formula  space group  case  theory  remark  result  measured
yttrium phosphide YP  Fm-3m  -  optB86b-vdW  -  electronic density of states near the Fermi level (within about 0.2 eV) 0.108 states/eV per atom; G_Hill 62.04 GPa; E_Hill 151.3 GPa; c11 217.1 GPa; c12 26.39 GPa; c44 46.21 GPa  -
GeIn2Sb2Te7  P3m1  -  BLYP  doubtful: it includes the strain energy of another functional's geometry  E_f -0.10 eV atom⁻¹  -
scandium gallium nitride ScGaN2  P3m1  at the lattice parameters of ScAlN2  PW91  -  computed band-gap energy 2.37 eV  -
CaNbAsO6  P312  -  MACE-MPA-0 (machine-learned potential)  -  c44 35.02 GPa; ν (Hill average) 0.302; polycrystalline P-wave velocity 6.182 km s⁻¹; S-wave velocity of the polycrystalline material 3.292 km s⁻¹; Debye temperature from elastic wave velocities 465.8 K  -
Pt2HgTe3  P-3m1  -  DFT (PBE)  -  electronic density of states near the Fermi level (within about 0.4 eV) 0.246 states/eV per atom  -
La2RuCuSb4  P-4m2  +1% biaxial strain in the (100) plane, other dimensions held  MACE-MPA-0 (machine-learned potential)  -  E_strain 1.968 meV per atom; mean in-plane stress σ∥ (positive = tensile) 1.214 GPa  -
MnAlF5  Immm  -  DFT (PBEsol)  -  max. atomic spin moment ms 4.062 μB  MnAlF5 (phase not stated): ordered moment = 4.05 μB (for Mn, 1.2 K)
tantalum vanadium selenide TaVSe5  I4mm  -  HSE06 hybrid DFT  -  net magnetization 0.15 μB/atom  -
gold indium antimonide AuIn2Sb2  P-3m1  -  SevenNet-l3i5 (machine-learned potential)  -  average volume per atom 25.6 Å³/atom  -
HfZrSe4  -  sheet, +3% biaxial strain in its plane  HSE06@PBE  -  computed band-gap energy 1.59 eV  -
hafnium zirconium titanium oxide Hf2ZrTiO8  Pm  -  HSE06 hybrid DFT  -  computed band-gap energy 4.64 eV  -
8H-ZnS  P6_3mc  +2.4% biaxial strain parallel to (0001), zero out-of-plane strain  r2SCAN meta-GGA  -  mean nearest-neighbour (NN) spacing 2.357 Å; shortest Zn–X distance (X in the first shell) 2.356 Å; first-shell Zn bond distance (max.) 2.377 Å  -
LaYP2  P4/mmm  -  r2SCAN meta-GGA  -  average volume per atom 25.5 Å³/atom  -
hafnium titanium niobium silicide HfTi2NbSi4  Pmmm  +1.2% (001) biaxial strain  MACE-MPA-0 (machine-learned potential)  -  E_strain 1.441 meV per atom; mean in-plane stress σ∥ (positive = tensile) 1.268 GPa  -
B1 MgSe  -  +1.5% uniaxial strain parallel to [110]  PET-OMat-S+D3(BJ) (machine-learned potential)  -  average volume per atom 20.1 Å³/atom  -
Ag3AsSe3  R3c  -  DFT (PBE)  doubtful  CBM effective mass 0.39 m_e  -